{"compound": "amorphous N53Si42O5 at 2.909 g/cm³", "method": "r2SCAN+rVV10", "remark": "a learned potential made the glass", "harmonic specific heat at 500 K [J/g·K]": 0.972, "harmonic specific heat at 600 K [J/g·K]": 1.04}
{"compound": "amorphous Ga17Ge14Te12Se57 (at.%)", "method": "r2SCAN+rVV10", "remark": "a learned potential made the glass", "harmonic specific heat at 100 K [J/g·K]": 0.210, "harmonic specific heat at 150 K [J/g·K]": 0.251, "harmonic specific heat at 200 K [J/g·K]": 0.270, "harmonic specific heat at 250 K [J/g·K]": 0.281, "harmonic specific heat at 300 K [J/g·K]": 0.287, "harmonic specific heat at 400 K [J/g·K]": 0.294}
{"compound": "amorphous Hf85Zr9Sc6 oxynitride with 50% N", "method": "r2SCAN+rVV10", "remark": "a learned potential made the glass", "harmonic specific heat at 500 K [J/g·K]": 0.308, "harmonic specific heat at 600 K [J/g·K]": 0.318}
{"compound": "amorphous (Al2O3)0.29(TiO2)0.387(HfO2)0.323", "method": "r2SCAN+rVV10", "remark": "a learned potential made the glass", "harmonic specific heat at 500 K [J/g·K]": 0.597, "harmonic specific heat at 600 K [J/g·K]": 0.623}
{"compound": "amorphous Cu58.6Zr41.4 (at.%)", "method": "DFT (r2SCAN)", "remark": "a learned potential made the glass", "harmonic specific heat at 100 K [J/g·K]": 0.228, "harmonic specific heat at 150 K [J/g·K]": 0.277, "harmonic specific heat at 200 K [J/g·K]": 0.299, "harmonic specific heat at 250 K [J/g·K]": 0.311, "harmonic specific heat at 300 K [J/g·K]": 0.317, "harmonic specific heat at 400 K [J/g·K]": 0.324}
{"compound": "amorphous (HfO2)0.742(Al2O3)0.151(Ta2O5)0.107", "method": "r2SCAN+rVV10", "remark": "a learned potential made the glass", "harmonic specific heat at 100 K [J/g·K]": 0.124, "harmonic specific heat at 150 K [J/g·K]": 0.188, "harmonic specific heat at 200 K [J/g·K]": 0.240, "harmonic specific heat at 250 K [J/g·K]": 0.280, "harmonic specific heat at 300 K [J/g·K]": 0.310, "harmonic specific heat at 400 K [J/g·K]": 0.350}
{"compound": "amorphous Fe66B26Ga8", "method": "DFT (r2SCAN)", "remark": "a learned potential made the glass", "harmonic specific heat at 100 K [J/g·K]": 0.229, "harmonic specific heat at 150 K [J/g·K]": 0.330, "harmonic specific heat at 200 K [J/g·K]": 0.394, "harmonic specific heat at 250 K [J/g·K]": 0.436, "harmonic specific heat at 300 K [J/g·K]": 0.464, "harmonic specific heat at 400 K [J/g·K]": 0.497}
{"compound": "amorphous Si81Ba19 oxynitride with 77% N", "method": "r2SCAN+rVV10", "remark": "a learned potential made the glass", "harmonic specific heat at 500 K [J/g·K]": 0.678, "harmonic specific heat at 600 K [J/g·K]": 0.721}
{"compound": "amorphous Fe43Co36B21 (at.%)", "method": "DFT (r2SCAN)", "remark": "a learned potential made the glass", "harmonic specific heat at 100 K [J/g·K]": 0.226, "harmonic specific heat at 150 K [J/g·K]": 0.326, "harmonic specific heat at 200 K [J/g·K]": 0.387, "harmonic specific heat at 250 K [J/g·K]": 0.426, "harmonic specific heat at 300 K [J/g·K]": 0.451, "harmonic specific heat at 400 K [J/g·K]": 0.480}
{"compound": "amorphous Si60Mg40 oxynitride with 51% N", "method": "r2SCAN+rVV10", "remark": "a learned potential made the glass", "harmonic specific heat at 500 K [J/g·K]": 1.01, "harmonic specific heat at 600 K [J/g·K]": 1.07}
{"compound": "amorphous Hf68Ba19Al13 oxynitride with 31% N", "method": "r2SCAN+rVV10", "remark": "a learned potential made the glass", "harmonic specific heat at 100 K [J/g·K]": 0.127, "harmonic specific heat at 150 K [J/g·K]": 0.179, "harmonic specific heat at 200 K [J/g·K]": 0.220, "harmonic specific heat at 250 K [J/g·K]": 0.251, "harmonic specific heat at 300 K [J/g·K]": 0.274, "harmonic specific heat at 400 K [J/g·K]": 0.304}
{"compound": "amorphous Ta68B32", "method": "DFT (r2SCAN)", "remark": "a learned potential made the glass", "harmonic specific heat at 500 K [J/g·K]": 0.184, "harmonic specific heat at 600 K [J/g·K]": 0.187}
{"compound": "amorphous Ni62Zr25Si13 (at.%)", "method": "DFT (r2SCAN)", "remark": "a learned potential made the glass", "harmonic specific heat at 500 K [J/g·K]": 0.385, "harmonic specific heat at 600 K [J/g·K]": 0.389}
{"compound": "amorphous Si16Sb12Te49S23 (at.%)", "method": "r2SCAN+rVV10", "remark": "a learned potential made the glass", "harmonic specific heat at 100 K [J/g·K]": 0.187, "harmonic specific heat at 150 K [J/g·K]": 0.219, "harmonic specific heat at 200 K [J/g·K]": 0.238, "harmonic specific heat at 250 K [J/g·K]": 0.249, "harmonic specific heat at 300 K [J/g·K]": 0.257, "harmonic specific heat at 400 K [J/g·K]": 0.266}
{"compound": "amorphous (Ta2O5)0.835(HfO2)0.165", "method": "r2SCAN+rVV10", "remark": "a learned potential made the glass", "harmonic specific heat at 500 K [J/g·K]": 0.344, "harmonic specific heat at 600 K [J/g·K]": 0.357}
{"compound": "amorphous Si34Ge26Te40", "method": "r2SCAN+rVV10", "remark": "a learned potential made the glass", "harmonic specific heat at 500 K [J/g·K]": 0.303, "harmonic specific heat at 600 K [J/g·K]": 0.306}
{"compound": "amorphous Si0.35Hf0.34La0.31O1.144N0.467", "method": "r2SCAN+rVV10", "remark": "a learned potential made the glass", "harmonic specific heat at 100 K [J/g·K]": 0.146, "harmonic specific heat at 150 K [J/g·K]": 0.212, "harmonic specific heat at 200 K [J/g·K]": 0.264, "harmonic specific heat at 250 K [J/g·K]": 0.304, "harmonic specific heat at 300 K [J/g·K]": 0.336, "harmonic specific heat at 400 K [J/g·K]": 0.379}
{"compound": "amorphous (Ta2O5)0.577(ZrO2)0.293(Al2O3)0.049(SiO2)0.081", "method": "r2SCAN+rVV10", "remark": "a learned potential made the glass", "harmonic specific heat at 100 K [J/g·K]": 0.138, "harmonic specific heat at 150 K [J/g·K]": 0.204, "harmonic specific heat at 200 K [J/g·K]": 0.257, "harmonic specific heat at 250 K [J/g·K]": 0.296, "harmonic specific heat at 300 K [J/g·K]": 0.327, "harmonic specific heat at 400 K [J/g·K]": 0.367}
{"compound": "amorphous Si0.61Ca0.39O0.723N0.591", "method": "r2SCAN+rVV10", "remark": "a learned potential made the glass", "harmonic specific heat at 100 K [J/g·K]": 0.256, "harmonic specific heat at 150 K [J/g·K]": 0.406, "harmonic specific heat at 200 K [J/g·K]": 0.529, "harmonic specific heat at 250 K [J/g·K]": 0.629, "harmonic specific heat at 300 K [J/g·K]": 0.709, "harmonic specific heat at 400 K [J/g·K]": 0.826}
{"compound": "amorphous La90Al10 oxide", "method": "r2SCAN+rVV10", "remark": "a learned potential made the glass", "harmonic specific heat at 100 K [J/g·K]": 0.179, "harmonic specific heat at 150 K [J/g·K]": 0.249, "harmonic specific heat at 200 K [J/g·K]": 0.296, "harmonic specific heat at 250 K [J/g·K]": 0.326, "harmonic specific heat at 300 K [J/g·K]": 0.347, "harmonic specific heat at 400 K [J/g·K]": 0.371}
{"compound": "amorphous (MgO)0.479(Al2O3)0.227(HfO2)0.294", "method": "r2SCAN+rVV10", "remark": "a learned potential made the glass", "harmonic specific heat at 100 K [J/g·K]": 0.170, "harmonic specific heat at 150 K [J/g·K]": 0.282, "harmonic specific heat at 200 K [J/g·K]": 0.375, "harmonic specific heat at 250 K [J/g·K]": 0.448, "harmonic specific heat at 300 K [J/g·K]": 0.504, "harmonic specific heat at 400 K [J/g·K]": 0.576}
{"compound": "amorphous Ge50Se50", "method": "r2SCAN+rVV10", "remark": "a learned potential made the glass", "harmonic specific heat at 100 K [J/g·K]": 0.229, "harmonic specific heat at 150 K [J/g·K]": 0.274, "harmonic specific heat at 200 K [J/g·K]": 0.295, "harmonic specific heat at 250 K [J/g·K]": 0.307, "harmonic specific heat at 300 K [J/g·K]": 0.313, "harmonic specific heat at 400 K [J/g·K]": 0.320}
{"compound": "amorphous Al0.6Hf0.28Si0.12O1.035N0.443", "method": "r2SCAN+rVV10", "remark": "a learned potential made the glass", "harmonic specific heat at 100 K [J/g·K]": 0.148, "harmonic specific heat at 150 K [J/g·K]": 0.243, "harmonic specific heat at 200 K [J/g·K]": 0.326, "harmonic specific heat at 250 K [J/g·K]": 0.393, "harmonic specific heat at 300 K [J/g·K]": 0.447, "harmonic specific heat at 400 K [J/g·K]": 0.520}
{"compound": "amorphous Si0.91B0.09O1.327N0.419", "method": "r2SCAN+rVV10", "remark": "a learned potential made the glass", "harmonic specific heat at 500 K [J/g·K]": 0.984, "harmonic specific heat at 600 K [J/g·K]": 1.05}